Simulation summary

Crystal; Case; Functional; Remark; Result
vacuum-separated ZrO2 (-111) slab containing 5 cation layers and constructed from the monoclinic structure (space group P21/c); with 4 × (O added as a peroxide) on each face per 44 Å² cell; LDA on r2SCAN+rVV10 geometries; not checked against measurements; "surface energy (mean of both faces, relative to the crystal and free O2 at 0 K) 1.52 J/m²; energy relative to the bulk monoclinic (P21/c) phase and free O2 at 0 K 421.2 meV per cation; energy change from the bare film (per O added as a peroxide, taking up O2, negative if favorable) 0.157 eV; magnitude of the difference between its faces' vacuum levels 0.00 eV"
vacuum-separated HfO2 (-101) slab containing 8 cation layers and constructed from the monoclinic structure (space group P21/c); with 3 HF taken up on each face per 35 Å² cell; LDA on r2SCAN+rVV10 geometries; not checked against measurements; "surface energy (mean of both faces, relative to the crystal and free HF at 0 K) -1.22 J/m²; energy relative to the bulk monoclinic (P21/c) phase and free HF at 0 K -330.0 meV per cation; energy change from the bare film (per HF taken up, negative if favorable) -2.117 eV"
molybdenum silicide MoSi2; (2 2 -1) face, C11b structure, unreconstructed, vicinal to (110), third lowest-energy edge termination in PBEsol at midway chemical potentials, whose least coordinated atom is Mo with 5 neighbours, with 1 fewer Si atom per period than the crystal and its terraces would have; RPBE on rescaled PBEsol geometries; not checked against measurements; surface energy (chemical potentials midway between the pure elements' limits) 2.26 J/m²
isolated slab with 2 metal-atom layers built from bulk non-polar Pbcn Hf0.5Zr0.5O2 in the (010) orientation; indexed on a 4.9 × 5.7 × 5.2 Å cell, Hf and Zr in alternate planes, bare; r2SCAN+rVV10; "not checked against measurements; it may have no barrier to the lower form; only metastable"; "surface energy (mean of both faces) 2.73 J/m²; energy relative to the bulk monoclinic (P21/c) phase 2325.1 meV per cation; energy above the lowest structure found for this film 957 meV per cation; magnitude of the difference between its faces' vacuum levels 0.28 eV"